Crystal, Symmetry, Theory, Heat of formation [eV per atom]
MoReSSe3, P3m1, PBE+D3(BJ), -0.5
In3Pd5, Pbam, PET-OMat-S (machine-learned potential), -0.5
KSrMnO3, Cmce, PBE+U, -2.2
TiSi2O6, C2, rVV10, -3.0